Simulation summary

Crystal	Symmetry	Theory	Remark	Result
Sr₂AgCuO₄	P4/mmm	SevenNet-0 (machine-learned potential)	-	G_H 44.35 GPa; isotropic Young's modulus in the Voigt–Reuss–Hill (VRH) scheme 113.7 GPa; elastic stiffness c11 211.0 GPa; elastic stiffness c12 71.50 GPa; elastic stiffness c13 31.74 GPa; elastic stiffness c33 127.4 GPa
Ga₅AlP₅Sb	Pmm2	PET-OMat-S+D3(BJ) (machine-learned potential)	-	G_H 42.01 GPa; isotropic Young's modulus in the Voigt–Reuss–Hill (VRH) scheme 106.2 GPa; polycrystalline Poisson's ratio ν (Hill average) 0.264; estimated Vickers hardness (empirical correlation) 6.344 GPa
K₂MnH₆	Fm-3m	DFT (r2SCAN)	-	G_H 9.81 GPa; isotropic Young's modulus in the Voigt–Reuss–Hill (VRH) scheme 24.80 GPa; elastic stiffness c11 30.02 GPa; elastic stiffness c12 11.21 GPa; elastic stiffness c44 10.10 GPa; largest local spin magnetic moment μ_spin 3.064 μB
PdNi₃In₆	P3m1	SevenNet-0 (machine-learned potential)	-	G_H 18.35 GPa; isotropic Young's modulus in the Voigt–Reuss–Hill (VRH) scheme 51.76 GPa; elastic stiffness c11 115.4 GPa; elastic stiffness c12 85.46 GPa; elastic stiffness c13 80.25 GPa; elastic stiffness c33 147.0 GPa
Sn6Ge2TeSe7	I4/mmm	PET-OMAD-S (machine-learned potential)	-	G_H 22.54 GPa; isotropic Young's modulus in the Voigt–Reuss–Hill (VRH) scheme 59.50 GPa; highest zone-center phonon frequency of the computed cell 145.8 1/cm; polycrystalline Poisson's ratio ν (Hill average) 0.320
Cd2Hg2SSe3	Amm2	Stillinger-Weber (force field)	-	G_H 26.27 GPa; isotropic Young's modulus in the Voigt–Reuss–Hill (VRH) scheme 68.04 GPa; highest zone-center phonon frequency of the computed cell 341.9 1/cm; formation energy referenced to the Amm2 phases of Cd₄SSe₃ and Hg₄SSe₃ 0.189 meV/atom; polycrystalline Poisson's ratio ν (Hill average) 0.295; longitudinal sound velocity v_l (polycrystalline) 3.634 km s⁻¹
Ba₅CaAs₆	Amm2	PET-OMat-S (machine-learned potential)	-	G_H 15.68 GPa; isotropic Young's modulus in the Voigt–Reuss–Hill (VRH) scheme 40.39 GPa; highest zone-center phonon frequency of the computed cell 208.8 1/cm; formation energy referenced to the P-62m phases of CaAs and BaAs 12.26 meV/atom; polycrystalline Poisson's ratio ν (Hill average) 0.288; longitudinal sound velocity v_l (polycrystalline) 3.377 km s⁻¹
BaNbP₂O₈	P-3m1	SevenNet-0 (machine-learned potential)	-	G_H 17.22 GPa; isotropic Young's modulus in the Voigt–Reuss–Hill (VRH) scheme 47.38 GPa; elastic stiffness c11 107.5 GPa; elastic stiffness c12 77.39 GPa; elastic stiffness c13 41.76 GPa; elastic stiffness c33 69.75 GPa
Ta4Ga2N	Pbam	PET-MAD-S 1.6 (machine-learned potential)	-	G_H 99.15 GPa; isotropic Young's modulus in the Voigt–Reuss–Hill (VRH) scheme 252.1 GPa; polycrystalline Poisson's ratio ν (Hill average) 0.271; longitudinal sound velocity v_l (polycrystalline) 4.824 km s⁻¹; polycrystalline transverse sound velocity 2.702 km s⁻¹; Θ_D (elastic) 360.5 K
AgAu₃Hg₄S₄	P-1	MACE-MPA-0 (machine-learned potential)	-	G_H 7.18 GPa; isotropic Young's modulus in the Voigt–Reuss–Hill (VRH) scheme 19.57 GPa; highest zone-center phonon frequency of the computed cell 331.5 1/cm; polycrystalline Poisson's ratio ν (Hill average) 0.362; longitudinal sound velocity v_l (polycrystalline) 1.973 km s⁻¹; polycrystalline transverse sound velocity 0.916 km s⁻¹
Cd₃Hg₄STe₆	Cm	PET-MAD-S 1.6 (machine-learned potential)	-	G_H 12.99 GPa; isotropic Young's modulus in the Voigt–Reuss–Hill (VRH) scheme 35.20 GPa; polycrystalline Poisson's ratio ν (Hill average) 0.355; longitudinal sound velocity v_l (polycrystalline) 2.915 km s⁻¹; polycrystalline transverse sound velocity 1.383 km s⁻¹; Θ_D (elastic) 143.2 K
Cu₃Pd₅Sn₃	Cm	PET-OMat-S (machine-learned potential)	-	G_H 27.42 GPa; isotropic Young's modulus in the Voigt–Reuss–Hill (VRH) scheme 76.80 GPa; highest zone-center phonon frequency of the computed cell 182.8 1/cm; polycrystalline Poisson's ratio ν (Hill average) 0.401; longitudinal sound velocity v_l (polycrystalline) 4.035 km s⁻¹; polycrystalline transverse sound velocity 1.643 km s⁻¹
RuRh₄Pt₇	P-3m1	PET-OMAD-S (machine-learned potential)	-	G_H 110.5 GPa; isotropic Young's modulus in the Voigt–Reuss–Hill (VRH) scheme 292.3 GPa; elastic stiffness c11 441.8 GPa; elastic stiffness c12 208.4 GPa; elastic stiffness c13 178.1 GPa; elastic stiffness c33 457.9 GPa
Ta₈W	I4/mmm	PET-OMAD-S (machine-learned potential)	-	G_H 30.16 GPa; isotropic Young's modulus in the Voigt–Reuss–Hill (VRH) scheme 85.78 GPa; elastic stiffness c11 216.2 GPa; elastic stiffness c12 166.8 GPa; elastic stiffness c13 165.5 GPa; elastic stiffness c33 223.4 GPa
ZnCd₅O₆	P31m	DFT-PBEsol	-	G_H 19.06 GPa; isotropic Young's modulus in the Voigt–Reuss–Hill (VRH) scheme 54.08 GPa; formation energy referenced to the P63mc phases of ZnO and CdO 5.363 meV/atom; polycrystalline Poisson's ratio ν (Hill average) 0.418; longitudinal sound velocity v_l (polycrystalline) 4.549 km s⁻¹; polycrystalline transverse sound velocity 1.705 km s⁻¹
CdZn₂HgSTe₃	Amm2	DFT-PBEsol	-	G_H 18.29 GPa; isotropic Young's modulus in the Voigt–Reuss–Hill (VRH) scheme 48.88 GPa; highest zone-center phonon frequency of the computed cell 257.0 1/cm; formation energy referenced to the Amm2 phases of CdHg₃STe₃ and CdZn₃STe₃ 11.19 meV/atom; polycrystalline Poisson's ratio ν (Hill average) 0.336; longitudinal sound velocity v_l (polycrystalline) 3.448 km s⁻¹
Cs₄ZnCdSb₂H₂	Pm	PET-OMat-S (machine-learned potential)	-	G_H 6.07 GPa; isotropic Young's modulus in the Voigt–Reuss–Hill (VRH) scheme 15.57 GPa; highest zone-center phonon frequency of the computed cell 1206 1/cm; formation energy referenced to the P21/m phases of Cs₂CdSbH and Cs₂ZnSbH 4.233 meV/atom; polycrystalline Poisson's ratio ν (Hill average) 0.282; longitudinal sound velocity v_l (polycrystalline) 2.215 km s⁻¹
Ca₂Rh₂Zn	C2/c	MACE-MPA-0 (machine-learned potential)	-	G_H 24.56 GPa; isotropic Young's modulus in the Voigt–Reuss–Hill (VRH) scheme 64.65 GPa; polycrystalline Poisson's ratio ν (Hill average) 0.316; longitudinal sound velocity v_l (polycrystalline) 4.061 km s⁻¹; polycrystalline transverse sound velocity 2.106 km s⁻¹; Θ_D (elastic) 254.1 K
ZnCN₂	R-3m	PET-MAD-S 1.6+D3(BJ) (machine-learned potential)	-	G_H 36.62 GPa; isotropic Young's modulus in the Voigt–Reuss–Hill (VRH) scheme 99.88 GPa; elastic stiffness c11 155.1 GPa; elastic stiffness c12 69.95 GPa; elastic stiffness c13 89.35 GPa; elastic stiffness c33 392.2 GPa
ZnAl₂SeTe₃	P1	DFT-PBEsol	-	G_H 21.37 GPa; isotropic Young's modulus in the Voigt–Reuss–Hill (VRH) scheme 53.38 GPa; polycrystalline Poisson's ratio ν (Hill average) 0.249; longitudinal sound velocity v_l (polycrystalline) 3.630 km s⁻¹; polycrystalline transverse sound velocity 2.098 km s⁻¹; Θ_D (elastic) 227.3 K
AgCuSn	F-43m	PET-MAD-S 1.6 (machine-learned potential)	-	G_H 19.66 GPa; isotropic Young's modulus in the Voigt–Reuss–Hill (VRH) scheme 54.42 GPa; elastic stiffness c11 102.4 GPa; elastic stiffness c12 66.22 GPa; elastic stiffness c44 20.78 GPa; polycrystalline Poisson's ratio ν (Hill average) 0.384
Pt2SnBi	Pmmn	PET-OMAD-S (machine-learned potential)	-	G_H 38.20 GPa; isotropic Young's modulus in the Voigt–Reuss–Hill (VRH) scheme 103.8 GPa; polycrystalline Poisson's ratio ν (Hill average) 0.358; longitudinal sound velocity v_l (polycrystalline) 3.510 km s⁻¹; polycrystalline transverse sound velocity 1.651 km s⁻¹; Θ_D (elastic) 199.7 K
Ti₆Sn₂O	P-3m1	SevenNet-l3i5 (machine-learned potential)	-	G_H 38.35 GPa; isotropic Young's modulus in the Voigt–Reuss–Hill (VRH) scheme 103.9 GPa; elastic stiffness c11 161.8 GPa; elastic stiffness c12 96.95 GPa; elastic stiffness c13 88.95 GPa; elastic stiffness c33 205.4 GPa
Ti₂TaCo₃	P4/mmm	SevenNet-l3i5 (machine-learned potential)	-	G_H 17.65 GPa; isotropic Young's modulus in the Voigt–Reuss–Hill (VRH) scheme 51.14 GPa; elastic stiffness c11 181.4 GPa; elastic stiffness c12 161.3 GPa; elastic stiffness c13 156.3 GPa; elastic stiffness c33 187.4 GPa
Ac2Cu2O2SeS	Imma	MACE-MPA-0 (machine-learned potential)	-	G_H 27.60 GPa; isotropic Young's modulus in the Voigt–Reuss–Hill (VRH) scheme 72.79 GPa; highest zone-center phonon frequency of the computed cell 472.8 1/cm; formation energy referenced to the P4/nmm phases of AcCuOS and AcCuOSe -1.678 meV/atom; polycrystalline Poisson's ratio ν (Hill average) 0.318; longitudinal sound velocity v_l (polycrystalline) 3.653 km s⁻¹
SnPb₅SeTeS₄	Pm	PET-OMat-S (machine-learned potential)	-	G_H 16.95 GPa; isotropic Young's modulus in the Voigt–Reuss–Hill (VRH) scheme 43.45 GPa; highest zone-center phonon frequency of the computed cell 208.6 1/cm; formation energy referenced to the Pm phases of SnPb₅SeTe₅ and SnPb₅SeS₅ 19.72 meV/atom; polycrystalline Poisson's ratio ν (Hill average) 0.281; longitudinal sound velocity v_l (polycrystalline) 2.812 km s⁻¹
Sc₂Se₂Te	Immm	HISS	-	G_H 31.16 GPa; isotropic Young's modulus in the Voigt–Reuss–Hill (VRH) scheme 77.12 GPa; polycrystalline Poisson's ratio ν (Hill average) 0.237; longitudinal sound velocity v_l (polycrystalline) 4.427 km s⁻¹; polycrystalline transverse sound velocity 2.598 km s⁻¹; Θ_D (elastic) 285.8 K
Zr₆Ga₂P	P-62m	PET-OMat-S (machine-learned potential)	-	G_H 58.57 GPa; isotropic Young's modulus in the Voigt–Reuss–Hill (VRH) scheme 149.9 GPa; elastic stiffness c11 191.7 GPa; elastic stiffness c12 70.12 GPa; elastic stiffness c13 84.50 GPa; elastic stiffness c33 160.9 GPa
Mn₄AlC₂As	P-6m2	MACE-MPA-0 (machine-learned potential)	-	G_H 61.36 GPa; isotropic Young's modulus in the Voigt–Reuss–Hill (VRH) scheme 149.2 GPa; elastic stiffness c11 172.5 GPa; elastic stiffness c12 32.91 GPa; elastic stiffness c13 41.82 GPa; elastic stiffness c33 216.2 GPa
RbK₂V₃Cl₁₈	Imm2	SevenNet-0 (machine-learned potential)	-	G_H 2.28 GPa; isotropic Young's modulus in the Voigt–Reuss–Hill (VRH) scheme 6.29 GPa; highest zone-center phonon frequency of the computed cell 330.7 1/cm; formation energy referenced to the F-43m phases of KVCl₆ and RbVCl₆ -0.048 meV/atom; polycrystalline Poisson's ratio ν (Hill average) 0.379; longitudinal sound velocity v_l (polycrystalline) 2.354 km s⁻¹
ZnCd5Se3Te3	Pm	DFT-PBEsol	-	G_H 15.43 GPa; isotropic Young's modulus in the Voigt–Reuss–Hill (VRH) scheme 41.71 GPa; polycrystalline Poisson's ratio ν (Hill average) 0.351; longitudinal sound velocity v_l (polycrystalline) 3.427 km s⁻¹; polycrystalline transverse sound velocity 1.640 km s⁻¹; Θ_D (elastic) 176.6 K
MnBeTe2	Cm	hybrid DFT (HSE06)	not the ground state	G_H 22.41 GPa; isotropic Young's modulus in the Voigt–Reuss–Hill (VRH) scheme 58.28 GPa; largest local spin magnetic moment μ_spin 4.663 μB; polycrystalline Poisson's ratio ν (Hill average) 0.300; longitudinal sound velocity v_l (polycrystalline) 4.008 km s⁻¹; polycrystalline transverse sound velocity 2.142 km s⁻¹